{"compound": "pristine tungsten (110) substrate", "system": "surface W atom (bonded to 10 W, and to C and Ru of the adsorbate; level with the adsorbate-free surface's top heavy atom) beside intact adsorbed RuCp2, coverage 0.88 per nm²", "method": "r2SCAN+rVV10", "remark": "partly dissociated, with a bond stretched by over 18%", "shortest bond length W-W [Å]": 2.66, "longest bond length W-W [Å]": 3.33, "bond length W-C (to the adsorbate) [Å]": 2.49, "bond length W-Ru (to the adsorbate) [Å]": 2.66}